Computed values

compound  space group  case  theory  remark  result
CH₃CNCH₃/Ru(101̄1)  -  -  optB88-vdW//rev-vdW-DF2  the same calculation in rev-vdW-DF2 missed its lab check  ΔE_f (vs. CH₄(g), NH₃(g), H₂(g)) 1.21 eV
CH2CH adsorbed on Al-terminated Al3Ta(110)  -  -  optB88-vdW//rev-vdW-DF2  the same calculation in rev-vdW-DF2 missed its lab check  formation energy with CH₄(g) and H₂(g) as reference states 2.14 eV
CH₃C(CH₃)NC(CH₃)N/NiAl(110) with mixed Al/Ni termination  -  -  RPBE//rev-vdW-DF2  the same calculation in rev-vdW-DF2 missed its lab check  ΔE_f (vs. CH₄(g), NH₃(g), H₂(g)) 6.76 eV
surface vacancy in fcc Ir(210)  -  non-reconstructed surface  DFT-r2SCAN  not checked against measurements; this ideal face wouldn't be stable in equilibrium  formation energy E_f, bulk reference -0.22 eV
interstitial chlorine in amorphous gallium zinc oxide (Ga:Zn = 1:1)  -  at a site where it rests at charge -1 as a chloride ion, with Cl bonded to Zn at 2.34 Å, Ga at 2.58 Å, Zn at 2.79 Å, Fermi level at the conduction band minimum, against ½Cl2  HISS  a learned potential made the glass; not checked against measurements; one site in one model  formation energy of the defect in the -1 charge state -1.58 eV
SiFN(CH₃)₂ adspecies on the Si termination of CoSi₂(111)  -  -  RPBE//rev-vdW-DF2  the same calculation in rev-vdW-DF2 missed its lab check  E_form relative to CH₄, NH₃, SiH₄, HF and H₂ gases 0.68 eV
SiF₂CH₃ on Si-terminated tetragonal MoSi₂(112) with 14.5 preadsorbed F atoms per nm²  -  simulation cell of 1.24 nm² in the surface plane  rev-vdW-DF2  this method missed its lab check on clean surfaces; the surface itself rearranges; the layer rearranges into a higher form than its reference, and a lower one may exist; an adsorbed state may be short-lived; the layer has a lower arrangement that the search missed; may include a further rebuilding of the surface  ΔE_form (ref. CH₄(g), SiH₄(g), HF(g), H₂(g)) -1.97 eV; E_ads − E_ads(clean surface), positive if weaker 1.22 eV
interstitial fluorine in amorphous indium gallium oxide (In:Ga = 1:2)  -  fluoride site at q = -1, F–Ga bond lengths 2.01 and 2.05 Å, Fermi level at the CBM, referenced to ½F₂  DFT-HSE06  a learned potential made the glass; not checked against measurements; one site in one model  formation energy of the defect in the -1 charge state -3.25 eV
HCO/Mo(110)  -  -  RPBE//rev-vdW-DF2  the same calculation in rev-vdW-DF2 missed its lab check  ΔE_f (vs. CH₄(g), H₂O(g), H₂(g)) 0.96 eV
single F-for-O substitution in an amorphous oxide with cation composition In:Ga:Zn = 2:1:1  -  O site originally coordinated by Zn (1.94 Å) and three In (2.12, 2.14, 2.19 Å), E_F at the CBM, referenced to ½F₂ and ½O₂  HSE06 (relaxed in HSE06)  a learned potential made the glass; not checked against measurements; one site in one model  formation energy of the defect in the +1 charge state -0.61 eV
Co(CH₂CHCH₂)(CO)₂/Co(0001)  -  -  optB88-vdW//rev-vdW-DF2  the same calculation in rev-vdW-DF2 missed its lab check  E_f (vs. Co(s), CH₄(g), H₂O(g), H₂(g)) 4.87 eV
CF₂C(O)CHC(CF₃)O* on Al-terminated θ-CuAl₂(001)  -  -  RPBE//rev-vdW-DF2  the same calculation in rev-vdW-DF2 missed its lab check  ΔE_form (ref. H₂O(g), CH₄(g), HF(g), H₂(g)) 9.18 eV
RuCl(CO)3 adsorbed on Ru/Si-terminated CsCl-type RuSi(110)  -  -  optB88-vdW//rev-vdW-DF2  the same calculation in rev-vdW-DF2 missed its lab check; some starts fell apart, so it may be short-lived  formation energy relative to Ru(s), CH₄(g), H₂O(g), HCl(g) and H₂(g) 3.16 eV
F on O's site in amorphous InGaZnO4 of low density (5.24 g/cm³)  -  at an O site originally bonded to Ga at 1.81 Å, Ga at 1.86 Å, Zn at 2.00 Å, Fermi level at the conduction band minimum, against ½F2 and ½O2  HSE06 (relaxed in HSE06)  a learned potential made the glass; not checked against measurements; one site in one model  formation energy of the defect in the +1 charge state -0.96 eV; formation energy of the defect in the -1 charge state 0.10 eV
F_O in amorphous In-Zn oxide (In:Zn = 1:1)  -  parent site O, CN = 3: Zn 1.95 Å, In 2.05 Å, In 2.11 Å, Fermi level: CBM, references: ½F₂, ½O₂  HISS  a learned potential made the glass; not checked against measurements; one site in one model; the ion has left its site, so it's more like an interstitial near a neutral vacancy  formation energy of the defect in the -1 charge state 0.20 eV
W  #229  Wᵢ center, (W-W)_W dumbbell interstitial, ~⟨1-22⟩ orientation  DFT-PBEsol  not checked against measurements  E_form 10.31 eV
TiNI adsorbed on N/Ti-terminated TiN(100)  -  -  r2SCAN+rVV10//rev-vdW-DF2  the same calculation in rev-vdW-DF2 missed its lab check  E_f (vs. Ti(s), HI(g), NH₃(g), H₂(g)) -2.15 eV
PH adsorbed on Ni/Si-terminated NiSi(111)  -  -  rev-vdW-DF2  this method missed its lab check  formation energy with PH₃(g) and H₂(g) as reference states -1.00 eV
CH₃C/Rh(111)  -  -  optB88-vdW//rev-vdW-DF2  the same calculation in rev-vdW-DF2 missed its lab check  formation energy with CH₄(g) and H₂(g) as reference states 0.88 eV
interstitial F in amorphous In-Ga-Zn-O with an In:Ga:Zn atomic ratio of 1:2:1  -  fluoride site at q = -1, bond lengths F–Zn 2.04 Å and F–Ga 2.05 Å, E_F at the CBM, referenced to ½F₂  DFT-r2SCAN  a learned potential made the glass; not checked against measurements; one site in one model  formation energy of the defect in the -1 charge state -3.34 eV
SiH₂ adspecies on the Si termination of Mo₃Si(110)  -  -  RPBE//rev-vdW-DF2  the same calculation in rev-vdW-DF2 missed its lab check  formation energy with SiH₄(g) and H₂(g) as reference states -0.60 eV
single N-for-O substitution in an amorphous oxide with cation composition In:Ga:Zn = 3:2:1  -  O site, original bond lengths Ga–O 1.88 Å, Zn–O 1.98 Å, In–O 2.36 and 2.58 Å, E_F at the CBM, referenced to ½N₂ and ½O₂  DFT-r2SCAN  a learned potential made the glass; not checked against measurements, and a related check on crystals missed; one site in one model  formation energy of the defect in the +1 charge state 5.20 eV; formation energy of the defect in the -1 charge state 3.60 eV
CH on Co/Si-terminated CoSi(100) in the presence of preadsorbed silicon (12.8 × 10¹⁴ atoms/cm²)  -  simulation cell of 1.17 nm² in the surface plane  optB88-vdW//rev-vdW-DF2  the same calculation in rev-vdW-DF2 missed its lab check on clean surfaces  formation energy with CH₄(g) and H₂(g) as reference states 1.57 eV; E_ads − E_ads(clean surface), positive if weaker 0.30 eV
single F-for-O substitution in an amorphous oxide with cation composition In:Ga:Zn = 4:2:3  -  O site initially coordinated by four In (2.09, 2.19, 2.24, 2.28 Å), Fermi level at the CBM, chemical potentials from ½F₂ and ½O₂  HSE06 (relaxed in HSE06)  a learned potential made the glass; not checked against measurements; one site in one model  formation energy of the defect in the +1 charge state -1.46 eV; formation energy of the defect in the -1 charge state -0.17 eV
CH₂NC/RhAl(110) with mixed Al/Rh termination  -  -  RPBE//rev-vdW-DF2  the same calculation in rev-vdW-DF2 missed its lab check  ΔE_f (vs. CH₄(g), NH₃(g), H₂(g)) 4.48 eV
SiN(CH₃)₂ on the silicon-terminated (021) surface of C49-phase TiSi₂ (lattice parameters a < c < b)  -  -  optB88-vdW//rev-vdW-DF2  the same calculation in rev-vdW-DF2 missed its lab check  ΔE_form (ref. CH₄(g), NH₃(g), SiH₄(g), H₂(g)) 0.64 eV
interstitial oxygen in amorphous gallium zinc oxide (Ga:Zn = 2:1)  -  Fermi energy at the conduction band edge, ½O₂ reference, site relaxing to an O–O peroxide dimer in the 0 charge state, with Ga at 1.89 Å and Zn at 2.22 Å on one end, Ga at 1.86 Å and Zn at 2.05 Å on the other  HISS  a learned potential made the glass; not checked against measurements, and a related check on crystals missed; one site in one model  formation energy of the defect in the 0 charge state 1.01 eV; formation energy of the defect in the -2 charge state -3.01 eV
Mo(HI)(NH)I₂(ads) on β-Mo₂N(001) (Mo/N-term.)  -  -  rev-vdW-DF2  this method missed its lab check; a bond is so stretched that an adsorbate may be little more than its pieces; the program warned about an electronic state; some starts fell apart, so it may be short-lived  E_f (vs. Mo(s), HI(g), NH₃(g), H₂(g)) -4.65 eV
single F-for-O substitution in an amorphous oxide with cation composition In:Ga:Zn = 1:4:1  -  at an O site with original bond lengths of 1.82 and 1.83 Å (Ga–O) and 2.02 Å (Zn–O), E_F at the CBM, relative to ½F₂ and ½O₂  HSE06 (relaxed in HSE06)  a learned potential made the glass; not checked against measurements; one site in one model  formation energy of the defect in the +1 charge state 0.23 eV
interstitial O in amorphous In-Ga-Zn-O with an In:Ga:Zn atomic ratio of 3:1:1  -  at a site where it rests at charge 0 as a peroxide ion, with O bonded to Ga at 1.95 Å, Zn at 2.14 Å, In at 2.30 Å, and O bonded to Zn at 2.09 Å, In at 2.26 Å, In at 2.43 Å, Fermi level at the conduction band minimum, against ½O2  DFT-HSE06  a learned potential made the glass; not checked against measurements, and a related check on crystals missed; a single hole may be bound too weakly; one site in one model; includes a lasting rearrangement of the glass  formation energy of the defect in the -1 charge state 0.62 eV
missing O atom near the interface of amorphous Al₂O₃ with amorphous InGaZnO₄  -  at a depth of 0.7 Å in amorphous InGaZnO₄ from interface 2, with 1 Al, 1 Ga and 1 In nearest neighbors, E_F = E_VBM of a-InGaZnO₄, relative to molecular O₂  DFT-HSE06  one site in one model; not checked against measurements  formation energy, charge state +1 2.90 eV; formation energy, charge state 0 4.74 eV
interstitial H atom near the interface of Al₀.₂₅Ga₀.₇₅N strained in-plane to GaN(0001)  -  2.5 Å into the Al0.25Ga0.75N from interface 1, the Ga face, (0001), of GaN against Al0.25Ga0.75N, bonded to 1 Ga + 1 N at charge +1, bonded to 1 Al + 2 Ga at charge -1, Fermi level at the VBM of GaN, against H2 molecules  DFT-HSE06  one site in one model; its depth differs with its charge; not checked against measurements  formation energy, charge state +1 -0.62 eV